Calculated properties

(101) surface of α-cristobalite SiO<sub>2</sub> with 4.9 Q³ silanols/nm², band of the Si-O stretch of O bonded to Hf and Si (mixed with the Hf-O stretch of O bonded to Hf and Si; motion of the slab's own bonds; one mode per cell) at the reacting site after the step O-HfCl3* + H2S → O-HfCl2(SH)* + HCl (earlier: HfCl4 binds at O-H and loses Cl as HCl), 1.6 nm² supercell
functional: rev-vdW-DF2
remark: the product may have lower forms
average length of the bonds undergoing the stretching vibration: 1.629 Å

Si(001)-2×1 with adsorbed H on all spectator sites, band of the antisymmetric C-H stretch of CH3 bonded to Ge (2 modes per cell) at the reacting site after the step SiH3CH3(g) → SiH3* + CH3* (at neighbouring atoms of two dimers in one row (bare Ge and bare Ge)), 2.4 nm² supercell
functional: rev-vdW-DF2
remark: the product may have lower forms
average length of the bonds undergoing the stretching vibration: 1.100 Å